compound  space group  case  theory  elastic stiffness c44 [GPa]  νH  isotropic aggregate VP [km/s]  S-wave velocity of the polycrystalline material [km/s]  ΘD (elastic) [K]
NiMoNb2  P4/mmm  -  MACE-MPA-0 (machine-learned potential)  40.73  0.374  5.339  2.394  320.9
RhSi2  Fm-3m  lattice fixed to that of RhGe2  PBEsol  32.70  0.385  4.894  2.113  277.5